DFT results

We ran r2SCAN+rVV10 on hexagonal La2Ru2I (P6_3/mmc, No. 194) and found that its calculated band gap including spin-orbit coupling is 0.00 eV.

We ran DFT (r2SCAN) on monoclinic AuSi (C2/m, No. 12) and found that its calculated band gap including spin-orbit coupling is 0.00 eV.